Computed values

RPBE//rev-vdW-DF2 gives (CH3)3CNH2(ads) → CH3C(CH2)(CH3)NH2(ads) + H(ads) on Ru(0001) at a PhEt precoverage of 1.3 nm⁻² (1.59 nm² cell, PhEt: ethylbenzene) (remark: any barrier to entering the layer is left out) an energy of the activated complex relative to the reactant in the gas phase of 1.10 eV.